Computed values

HfRh2P2 (P-3m1); r2SCAN meta-GGA; bare Drude plasma energy: 4.77 eV; smallest eigenvalue of the unscreened plasma frequency tensor: 4.63 eV; lowest bulk plasmon energy: 20.76 eV; solar absorptance of an opaque sample: 46 %; luminous transmittance T_lum for a 10 nm thin film: 32 %; bandwidth of hyperbolic dispersion: 0.00 eV